When DyHgPb (space group P-62m) is calculated with r²SCAN, the ρ is 11.87 g/cc, the E_compound − E_competing phases is 125 meV/atom and the electronic DOS g(EF) is 0.57 per eV per atom.
When LiTiPd2 (space group I4/mmm) is calculated with r²SCAN, the ρ is 7.79 g/cc, the cohesive energy of the solid is 4.14 eV/atom and the electronic DOS g(EF) is 0.549 per eV per atom.
We ran GGA-PBEsol on MgCuGe (space group P4/nmm) and found that its ρ is 5.49 g/cc and its electronic DOS g(EF) is 0.29 per eV per atom.
When Bi₄InLa₂ (space group #115) is calculated with r2SCAN+rVV10, the ρ is 8.91 g/cc, the E_compound − E_competing phases is 9 meV/atom, the cohesive energy of the solid is 3.79 eV/atom and the electronic DOS g(EF) is 0.26 per eV per atom.
We ran r²SCAN on GeLi₂MgS₄ (space group #31) and found that its ρ is 2.39 g/cc, its E_compound − E_competing phases is -2 meV/atom and its cohesive energy of the solid is 3.77 eV/atom.
We ran r²SCAN on BaThN2 (space group R-3m) and found that its ρ is 8.29 g/cc, its E_compound − E_competing phases is 28 meV/atom and its cohesive energy of the solid is 5.79 eV/atom.
When tetragonal scheelite BiVO4 (space group I41/a) is calculated with r2SCAN+D3, the ρ is 7.13 g/cc and the E_compound − E_competing phases is -73 meV/atom. In experiments on BiVO4 (pucherite, Pbcn), the density is 6.69 g/cm³.
When H₂NaPd₂ (space group #139) is calculated with r²SCAN, the ρ is 5.87 g/cc and the electronic DOS g(EF) is 0.172 per eV per atom.
We ran r²SCAN on CdMg (space group #123) and found that its ρ is 5.40 g/cc, its cohesive energy of the solid is 1.48 eV/atom and its electronic DOS g(EF) is 0.31 per eV per atom.
When CoRh₂Sn (space group #139) is calculated with r²SCAN, the ρ is 10.83 g/cc, the E_compound − E_competing phases is 15 meV/atom, the cohesive energy of the solid is 4.98 eV/atom and the electronic DOS g(EF) is 0.35 per eV per atom.
We ran r²SCAN on MgO₄Rh₂ (space group #62) (without spin polarization) and found that its ρ is 6.53 g/cc and its cohesive energy of the solid is 4.84 eV/atom.
When As₂OSr₄ (space group #139) (without spin polarization) is calculated with r2SCAN+rVV10, the ρ is 4.52 g/cc and the cohesive energy of the solid is 4.27 eV/atom.